{"formula": "bare Mo(110)", "case": "reaction AlCl3 → AlCl2* + Cl* (dissociative adsorption), 1.12 nm² cell", "xc": "r2SCAN+rVV10", "remark": "not checked against measurements; other bonds change too", "product energy referenced to the separated reactants [eV]": -3.89}
{"formula": "bare Ru(0001)", "case": "reaction Ru(tmm)(CO)3 → C7H5O3Ru* + H* (by C-H scission; Ru(tmm)(CO)3 = tricarbonyl(trimethylenemethane)ruthenium) at a full inhibitor layer of HCOOH (bound by HCOOH → CHO2* + ½ H2; 7.6 per nm²), 1.57 nm² cell, gas at 10 Pa", "xc": "transition-state theory on rev-vdW-DF2//r2SCAN+rVV10", "remark": "not checked against measurements; a higher saddle may lie on the way; an unconfirmed saddle; the inhibitors move aside, over an unknown barrier; with estimated vibrations", "base-10 logarithm of the unimolecular rate constant from the adsorbed state in s⁻¹ at 250 °C": -17.0}
{"formula": "amorphous form of Ga2O3", "case": "O atom (bonded to 3 Ga; 2.40 Å from the defect) at an O vacancy holding two H (charge 0; as two H on metals; the missing O was bonded to 3 Ga; nearest metals Ga at 1.6 Å, Ga at 1.8 Å, Ga at 2.7 Å, Ga at 2.8 Å and Ga at 3.4 Å)", "xc": "DFT-r2SCAN", "remark": "not checked against measurements; a learned potential made the glass; with the core hole its sign may differ", "initial-state oxygen 1s core-electron binding energy minus its mean value in the film without defects [eV]": 0.67, "initial-state ΔBE(O 1s) vs. the same atom without the defect [eV]": -0.19}
{"formula": "tetragonal molybdenum disilicide", "sg": "No. 139", "case": "C11b phase, (110) equibiaxial tensile strain, relaxed along the plane normal", "xc": "DFT-r2SCAN", "remark": "past the first instability in r2SCAN", "minimum acoustic tensor eigenvalue ρv² under 10% biaxial strain [GPa]": 80.9, "minimum acoustic tensor eigenvalue ρv² under 12% biaxial strain [GPa]": 45.5}
{"formula": "HfCl4/monolayer WSe2, freestanding", "case": "molecularly adsorbed at 0.66 per nm²", "xc": "RPA+rSE@PBEsol//r2SCAN+rVV10", "remark": "not checked against measurements", "adsorption energy, defined as E(adsorbate/surface) − E(surface) − E(free adsorbate) [eV]": -0.46}
{"formula": "Mn at the coherent Cu(111)/bilayer h-BN interface", "case": "A = 0.66 nm² per solute, coincidence lattice of 1:1 surface meshes, azimuthal rotation 0°, BN strained by 0.7% and 0.7%", "xc": "r2SCAN+rVV10", "remark": "not checked against measurements; an idealized interface, with no sites tried inside the BN", "free-surface segregation energy in copper, solute on the Cu fracture surface, referenced to a bulk substitutional site (negative if bound) [eV]": -0.14}
{"formula": "gas-phase reaction ZrCp2Cl2 + NH3 → ZrCp2Cl(NH2) + HCl", "xc": "ωB97M(2)//PBE0-D3(BJ)", "remark": "not checked against measurements", "heat of reaction at 298 K (ΔH, negative if exothermic) [kJ/mol]": 98.0}
{"formula": "gaseous AuF2", "case": "name: gold difluoride", "xc": "binary-encounter-Bethe (BEB) theory on Hartree-Fock orbitals with an ωB97M-V threshold", "remark": "not checked against measurements; its ionization threshold is unsure; Hartree-Fock's electronic state may differ from DFT's", "maximum total ionisation cross section by electron impact [Å²]": 6.65, "peak position of the electron-impact ionization cross section [eV]": 108}
{"formula": "two-atom system of uncharged Al and Mn in free space", "case": "different orbitals for different spins, lowest state found", "xc": "scalar-relativistic r2SCAN", "net number of unpaired electrons at 0.15 Å": 0.00, "net number of unpaired electrons at 0.2 Å": 0.00, "net number of unpaired electrons at 0.25 Å": 0.00, "net number of unpaired electrons at 0.3 Å": 0.00, "net number of unpaired electrons at 0.35 Å": 0.00, "net number of unpaired electrons at 0.4 Å": 0.00}
{"formula": "perovskite SrTiO3 with 5 Ba for Sr in 8 formula units", "case": "one quasi-random cell, stress-free, space group Cm, pseudocubic axes a ≤ b ≤ c, single domain at 0 K and fixed strain", "xc": "DFT-PBEsol", "remark": "the same calculation in r2SCAN+rVV10 missed its lab check; functionals disagree over twofold along one direction; the cell is polar, so this may be a frozen ferroelectric's response; omits the quantum motion that keeps real SrTiO3 non-polar", "static relative permittivity εr (lowest principal value)": 53.5, "intermediate principal static relative permittivity": 110, "static dielectric constant κ along the highest-permittivity principal axis": 112}
{"formula": "amorphous gallium zinc oxide with an atomic Ga:Zn ratio of 1:2", "case": "O atom (bonded to 2 Ga and 1 Zn; 2.72 Å from the defect) at an O vacancy holding one H (charge +1; as H on metal; the missing O was bonded to 2 Ga and 2 Zn; nearest metals Ga at 1.7 Å, Zn at 2.5 Å, Zn at 2.7 Å, Zn at 3.4 Å and Ga at 3.6 Å)", "xc": "HSE06 on r2SCAN geometries", "remark": "such values missed their lab check; a learned potential made the glass; includes a lasting rearrangement of the glass", "¹⁷O quadrupolar coupling constant C_Q [MHz]": 5.45}
{"formula": "bare TiN(100)", "case": "H2 adsorbed on a full inhibitor layer of bis(dimethylamino)dimethylsilane (bound by SiMe2(NMe2)2 → SiC4H12N* + C2H6N*; 1.1 per nm²), 1.78 nm² cell, gas at 10 Pa", "xc": "transition-state theory on r2SCAN+rVV10", "remark": "this method missed its lab check on layers' densities and losses", "log10 of the fractional coverage of physisorbed or chemisorbed intact molecules in equilibrium with the gas at 250 °C, not counting reactions": -10.2}
{"formula": "gaseous Ge(OH)(OiPr)⁻", "case": "doublet, anion of: hydroxo(isopropoxo)germanium", "xc": "ωB97X-D3(BJ)", "center-to-ligand d_min(Ge–O) [angstrom]": 1.865, "longest Ge–O distance from the central atom to a ligand [angstrom]": 1.903, "O-Ge-O bond angle [degrees]": 91}
{"formula": "the reaction Ru(tmm)(CO)3(g) + 1/2 Si2H6(g) → RuSi(s) + 2 C2H4(g) + 3 CO(g) + 1/2 H2(g)", "case": "tmm: trimethylenemethane", "xc": "optB88-vdW//rev-vdW-DF2", "remark": "this method missed its lab check, putting depositions too far uphill", "reaction energy (electronic) [eV]": 1.37, "reaction free energy at 200 °C with each gas at 1 bar [eV]": -1.51, "reaction free energy at 300 °C with each gas at 1 bar [eV]": -2.08, "reaction free energy at 400 °C with each gas at 1 bar [eV]": -2.64}
{"formula": "melt-quenched amorphous InGaZnO4 (quench rate 3 K/ps)", "case": "O atom (neighbours Ga at 1.88 Å (which has 4 O), Ga at 1.89 Å (3 O), Ga at 1.92 Å (4 O); 3.01 Å from the defect) at an O vacancy (charge 0; the missing O was bonded to 1 In and 2 Ga; nearest metals Ga at 1.7 Å, In at 1.9 Å, Ga at 2.4 Å, In at 3.3 Å and Ga at 3.4 Å), convolved with a 1 eV broadening function, energies calibrated on the observed peak of ZnO", "xc": "LAK with a full core hole on r2SCAN geometries", "remark": "not checked against measurements; a learned potential made the glass", "O K-edge absorption cross section at the 1st of 3 peaks [Mb]": 1.06, "X-ray absorption cross-section σ at the 2nd of 3 O K-edge peaks [Mb]": 0.92, "σ_peak (O K-edge XAS, peak 3 of 3) [Mb]": 0.93}
{"formula": "clean Ir(111)", "case": "surface Ir atom (bonded to H and 9 Ir, and to B of the adsorbate; 0.1 Å above the adsorbate-free surface's top heavy atom; one of 2 alike) beside reacted BH3 (split into BH (on Ir) and 2 × H (on Ir)), coverage 0.98 × 10¹⁴ cm⁻²", "xc": "r2SCAN on r2SCAN+rVV10 geometries", "remark": "other products may be lower", "Bader charge on Ir in the ground state [e]": -0.16, "Bader charge of Ir with the core hole (hole charge included) [e]": -0.32}